Simulation summary

1. HgNbSe3 [P1]: r2SCAN+rVV10 E_form -0.67 eV per atom
2. Fe-Pd compound Fe6Pd [P4/nmm]: r²SCAN E_form -0.03 eV per atom
3. chromium oxide (Cr3O4) [I4_1/amd]: r2SCANh (remark: the magnetic order is undecided) net magnetic moment μ 0.00 Bohr magnetons per atom
4. Cs8TeSe3 [Pm-3m]: r²SCAN E_form -1.27 eV per atom